{"compound": "Si2GeSn", "space_group": "P-4m2", "system": "Sn_Si^0, under +2.4% of biaxial strain in the (001) plane, 32-atom cell", "method": "LDA", "calculated gap between the highest occupied and lowest unoccupied levels [eV]": 0.000}
{"compound": "SnSiC2", "space_group": "P-4m2", "method": "SevenNet-0 (machine-learned potential)", "mixing energy relative to SiC and SnC in the F-43m structure [meV/atom]": 80.14}
{"compound": "1T-HfS2", "method": "MACE-MPA-0+D3(BJ) (machine-learned potential)", "mean atomic volume [Å³/atom]": 21.6}
{"compound": "SnHfSe4", "space_group": "Cm", "method": "r2SCAN+D3(BJ)-ATM", "calculated electronic band gap [eV]": 0.73}
{"compound": "NbSiC2", "space_group": "P63mc", "system": "P_C (next to 3 Nb and 1 Si), 1 in 16", "method": "LDA", "ΔE_sub [eV]": 0.17}
{"compound": "ReTa", "space_group": "Cmmm", "system": "Sc_Ta, 1 in 16", "method": "PBEsol", "density of states within about 0.4 eV of the Fermi energy [states/eV per atom]": 0.506}
{"compound": "2H-MoTe2", "space_group": "P63/mmc", "system": "sheet, 1 layer", "method": "rev-vdW-DF2", "electron effective mass [m₀]": 0.58}
{"compound": "Y2Sc3InN6", "space_group": "Cm", "method": "PBEsol", "cell length a [Å]": 16.91, "b-axis length [Å]": 3.284, "unit cell dimension c [Å]": 5.711, "theoretical density [g cm⁻³]": 5.674, "mean nearest-neighbor separation [Å]": 2.262, "angle between the a and c axes of the conventional cell [°]": 109.3}
{"compound": "TaAgO3", "space_group": "R-3c", "method": "optB86b-vdW", "remark": "doubtful: it includes the strain energy of another functional's geometry", "heat of formation [eV per atom]": -2.18}
{"compound": "MnP2SnS6", "space_group": "C2", "system": "isolated sheet, 2 layers", "method": "rev-vdW-DF2", "net magnetic moment μ [Bohr magnetons per atom]": 0.50}
{"compound": "AlIn2AsSb2", "space_group": "P3m1", "system": "(11-20) facet, 4.4 Å film", "method": "PBEsol", "EA [eV]": 3.75}
{"compound": "TiZrSe4", "space_group": "P2/m", "system": "isolated sheet, 2 layers", "method": "PET-MAD-S 1.6 (machine-learned potential)", "remark": "doubtful: it includes the strain energy of another functional's geometry", "cleavage energy [J/m^2]": 0.02}
{"compound": "hcp Ni", "space_group": "P63/mmc", "system": "(0001) facet, 8.0 Å film", "method": "r2SCAN", "remark": "doubtful: the cells may be in different spin or electronic states, so their differences needn't come from the stated change", "density of states within about 0.2 eV of the Fermi energy [states/eV per atom]": 0.928, "electron spin polarization in an energy window around E_F [%]": -68.45, "highest spin moment of any atom [Bohr magnetons]": 0.753}
{"compound": "TiSrBaO4", "space_group": "I4mm", "system": "(100) facet, 7.9 Å film", "method": "PBEsol", "ionization potential (IP) [eV]": 3.80}
{"compound": "MoW3Se8", "space_group": "P-6m2", "system": "I_Se (site 1 of 4), 1 in 24", "method": "r2SCAN+rVV10", "remark": "doubtful: the moment doesn't fit the electron count, so bands are partly filled on this k-mesh", "total spin magnetic moment of the cell [Bohr magnetons]": 0.612, "highest spin moment of any atom [Bohr magnetons]": 0.143}
{"compound": "LiNbO3-type ZnSnO3", "space_group": "R3c", "experimental value": "band gap = 3.4 eV", "method": "LDA", "calculated electronic band gap [eV]": 1.54}